Calculated properties

IrCu in P-6m2 by PBEsol → bulk modulus 268 GPa